{"formula": "Cu₂O(111) clean surface", "case": "reaction HfCl4 → HfCl3* + Cl* (dissociative adsorption), 1.24 nm² cell", "xc": "transition-state theory on rev-vdW-DF2//r²SCAN+rVV10", "remark": "r2SCAN+rVV10 missed its lab check on barriers; the reference surface relaxed to a lower form", "log10 k (s⁻¹) for barrier crossing from the adsorbed state, 100 °C": 11.0, "log10 k (s⁻¹) for barrier crossing from the adsorbed state, 200 °C": 11.5, "log10 k (s⁻¹) for barrier crossing from the adsorbed state, 300 °C": 11.8, "log10 k (s⁻¹) for barrier crossing from the adsorbed state, 400 °C": 12.1}
{"formula": "OH-terminated α-cristobalite SiO₂(101), 4.9 single SiOH/nm²", "case": "reaction O-Mo(NtBu)2(NMe2)* → O-MoH(NtBu)2* + MeN=CH2 (β-hydride elimination; following O-H* + Mo(NtBu)2(NMe2)2 → O-Mo(NtBu)2(NMe2)* + HNMe2; the grafted Mo is bonded to one O of the surface), 1.63 nm² cell", "xc": "transition-state theory on ωB97M-V//r²SCAN+rVV10", "remark": "not checked against measurements; the products lie above the transition state", "log10 of k in 1/s for the activated step at a temperature of 100 °C": -14.9, "log10 of k in 1/s for the activated step at a temperature of 200 °C": -9.1, "log10 of k in 1/s for the activated step at a temperature of 300 °C": -5.3, "log10 of k in 1/s for the activated step at a temperature of 400 °C": -2.6}
{"formula": "otherwise Cl-terminated Si(001)-(2×1)", "case": "reaction SiH3Cl(g) → SiH3* + Cl* (dissociative adsorption) at the two atoms of one dimer (bare Si and bare Si), 2.36 nm² cell", "xc": "transition-state theory on rev-vdW-DF2//r²SCAN+rVV10", "remark": "r2SCAN+rVV10 missed its lab check on barriers", "log10 k for the surface reaction of the adsorbed reactant (k in s⁻¹, 1000 °C)": 11.3}
{"formula": "otherwise clean Si(001)-2×1, with one Sb atom just under the site", "case": "reaction Cl* + H* → HCl(g) (recombinative desorption) at neighbouring atoms of two dimers in one row (Si-Cl and Si-H), 2.36 nm² cell", "xc": "transition-state theory on r²SCAN+rVV10", "remark": "this method missed its lab check on barriers; the products lie above the transition state; the saddle may be that of another motion", "log10 of k in 1/s for the activated step at a temperature of 400 °C": -5.5, "log10 of k in 1/s for the activated step at a temperature of 600 °C": -1.1, "log10 of k in 1/s for the activated step at a temperature of 800 °C": 1.7, "log10 of k in 1/s for the activated step at a temperature of 1000 °C": 3.6}
{"formula": "otherwise bare Ge(001)-(2×1)", "case": "reaction PH2* → PH* + H* (decomposition of an adsorbed fragment; the group's H moves to a surface Ge atom that is two bonds from its site, and its P atom bonds to a surface Ge atom that is two bonds from its site) at the two atoms of one dimer (Ge-PH2 and Ge-H), 2.56 nm² cell", "xc": "transition-state theory on r²SCAN+rVV10", "remark": "this method missed its lab check on barriers; a bare dimer is flat rather than buckled in some state; a spin crossing wasn't calculated", "log10 of k in 1/s for the activated step at a temperature of 300 °C": 2.7, "log10 of k in 1/s for the activated step at a temperature of 400 °C": 4.2, "log10 of k in 1/s for the activated step at a temperature of 500 °C": 5.3}
{"formula": "Si(001)-(2×1)-Cl surface with the in-plane lattice strained +3.0% from its unstrained value", "case": "reaction C (second layer) + Si (top layer) → C (top layer) + Si (second layer) (direct exchange between the top two layers; the two bonded atoms swap places directly, with no adatom or vacancy to help), 2.51 nm² cell", "xc": "transition-state theory on r²SCAN+rVV10", "remark": "not checked against measurements", "log10 of k in 1/s for the activated step at a temperature of 400 °C": -4.8, "log10 of k in 1/s for the activated step at a temperature of 600 °C": -0.6, "log10 of k in 1/s for the activated step at a temperature of 800 °C": 2.0, "log10 of k in 1/s for the activated step at a temperature of 1000 °C": 3.8}
{"formula": "otherwise clean Si(001)-2×1, with its top layer of Ge", "case": "reaction PHC(CH3)3* → PC(CH3)3* + H* (decomposition of an adsorbed fragment; the group's H moves to a surface Ge atom that is three or more bonds from its site, and its P atom bonds to a surface Ge atom that is two bonds from its site) at the two atoms of one dimer (Ge-PHC(CH3)3 and Ge-H), 2.36 nm² cell", "xc": "transition-state theory on HSE06-D3(BJ)//r²SCAN+rVV10", "remark": "r2SCAN+rVV10 missed its lab check on barriers", "log10 of k in 1/s for the activated step at a temperature of 400 °C": 2.4, "log10 of k in 1/s for the activated step at a temperature of 600 °C": 4.8, "log10 of k in 1/s for the activated step at a temperature of 800 °C": 6.3, "log10 of k in 1/s for the activated step at a temperature of 1000 °C": 7.3}
{"formula": "hydroxylated α-Al2O3(0001), with 15.3 bridging OH per nm²", "case": "reaction O-H* + O-SiHCl2* → (O)2SiHCl* + HCl (later ligand exchange; following O-H* + SiHCl3 → O-SiHCl2* + HCl; the grafted Si is bonded to one O of the surface), 1.37 nm² cell", "xc": "transition-state theory on rev-vdW-DF2//r²SCAN+rVV10", "remark": "r2SCAN+rVV10 missed its lab check on barriers; the products lie above the transition state", "log10 of k in 1/s for the activated step at a temperature of 100 °C": 6.8, "log10 of k in 1/s for the activated step at a temperature of 200 °C": 8.0, "log10 of k in 1/s for the activated step at a temperature of 300 °C": 8.7, "log10 of k in 1/s for the activated step at a temperature of 400 °C": 9.3}
{"formula": "Mo(110) with a terrace F density of 8.0 per nm²", "case": "etch step *MoOF2 + *F → MoOF3(g) (the Mo is an adatom, and takes F from the terrace), 1.12 nm² cell", "xc": "transition-state theory on RPBE//r²SCAN+rVV10", "remark": "not checked against measurements; a structure isn't fully relaxed; the products lie above the transition state", "log10 of the first-order rate constant for the step from the initial state, in s⁻¹, at 25 °C": 3.8, "log10 of the first-order rate constant for the step from the initial state, in s⁻¹, at 250 °C": 7.6, "log10 of the first-order rate constant for the step from the initial state, in s⁻¹, at 600 °C": 9.7}
{"formula": "otherwise H-terminated Si(001)-(2×1)", "case": "reaction Cl* + H* → HCl(g) (recombinative desorption) at the two atoms of one dimer (Si-Cl and Sn-H), 2.36 nm² cell", "xc": "transition-state theory on r²SCAN+rVV10", "remark": "this method missed its lab check on barriers; the products lie above the transition state", "log10 of k in 1/s for the activated step at a temperature of 400 °C": -1.8, "log10 of k in 1/s for the activated step at a temperature of 600 °C": 1.6, "log10 of k in 1/s for the activated step at a temperature of 800 °C": 3.8, "log10 of k in 1/s for the activated step at a temperature of 1000 °C": 5.3}
{"formula": "Nb(110) with a terrace Cl density of 0.8 per nm²", "case": "etch step *NbCl2 + *Cl → NbCl3(g) (the Nb is an adatom, and takes Cl from the terrace), 1.23 nm² cell", "xc": "transition-state theory on rev-vdW-DF2//r²SCAN+rVV10", "remark": "not checked against measurements; a higher saddle may lie on the way; the products lie above the transition state; the saddle may be that of another motion", "log10 of the rate constant of the barrier-crossing step at 25 °C, with k in s⁻¹": 3.1, "log10 of the rate constant of the barrier-crossing step at 250 °C, with k in s⁻¹": 7.1, "log10 of the rate constant of the barrier-crossing step at 600 °C, with k in s⁻¹": 9.2}
{"formula": "bare Rh(111)", "case": "reaction OMe* → O* + CH3* (ligand's decomposition on a metal; following MeOH → OMe* + H), 0.99 nm² cell", "xc": "transition-state theory on r²SCAN+rVV10", "remark": "r2SCAN+rVV10's magnetism here may be an artefact", "log10 of k in 1/s for the activated step at a temperature of 100 °C": -5.9, "log10 of k in 1/s for the activated step at a temperature of 200 °C": -1.9, "log10 of k in 1/s for the activated step at a temperature of 300 °C": 0.7, "log10 of k in 1/s for the activated step at a temperature of 400 °C": 2.6}